Computed values

formula, symmetry, case, method, remark, minimum Ba–N interatomic distance in charge state +3 [Å], "distance of the Ba atom from the lattice site, charge +3 [Å]", minimum Ba–N interatomic distance in charge state +2 [Å], "distance of the Ba atom from the lattice site, charge +2 [Å]", minimum Ba–N interatomic distance in charge state +1 [Å], "distance of the Ba atom from the lattice site, charge +1 [Å]"
boron nitride, #216, Ba substituting for B (BaB), DFT-r2SCAN, this charge state isn't settled, 1.98, 0.23, 1.92, 0.33, 1.90, 0.34